Computed values

formula	case	theory	remark	O 1s XPS binding energy shift (initial-state approximation) referenced to the mean of all O sites in the defect-free film [eV]	O 1s binding energy shift without final-state effects, relative to the same atom in the absence of the defect [eV]
a-InGaZnO4 at a low density of 5.24 g/cm³	O atom (bonded to 1 In, 1 Ga and 1 Zn; 3.27 Å from the defect) at interstitial H (charge +1; as a hydroxyl; nearest metals Ga at 2.4 Å, Zn at 2.7 Å, Zn at 2.9 Å, Zn at 2.9 Å and Ga at 3.1 Å)	r2SCAN	not checked against measurements; a learned potential made the glass; without the cell's charged background, about 0.2 eV higher per unit of positive charge; with the core hole its sign may differ	-0.25	0.07